First-principles data

crystal  system  functional  remark  result
Fe5 cluster adsorbed on clean AlN(10-10)  lowest flat-lying form  r2SCAN+rVV10  -  d<sub>min</sub>(Fe-Fe) in the cluster 2.30 Å; nearest-neighbour distance to surface N 1.91 Å; cluster net charge from Bader analysis 0.32 e; net Hirshfeld spin moment of the cluster 16.2 μ_B; E<sub>adh</sub> (vs. isolated cluster at its as-adsorbed geometry, positive if bound) 9.81 eV
a 5-atom Fe cluster on TiN(111), with a full layer of F in the places of the next N  lowest flat-lying form  r2SCAN+rVV10  an idealized termination  d<sub>min</sub>(Fe-Fe) in the cluster 2.23 Å; nearest-neighbour distance to surface F 2.19 Å; cluster net charge from Bader analysis 1.03 e; net Hirshfeld spin moment of the cluster 16.8 μ_B; E<sub>adh</sub> (vs. isolated cluster at its as-adsorbed geometry, positive if bound) 1.46 eV